rev-vdW-DF2 predicts that Hf(cyclo[CCHCHCHCH]) adsorbed on Si-terminated HfSi(210) (axes b < c < a) has a minimum adsorbate–surface Hf–Si distance of 2.53 Å, a d_min(Hf_ads-Hf_surf) of 3.07 Å, a minimum adsorbate–surface C–Si distance of 1.96 Å, a minimum adsorbate–surface C–Hf distance of 2.57 Å, a longest Hf-C bond length in the adsorbate of 2.58 Å and a maximum C–C bond distance in the adsorbate of 1.47 Å.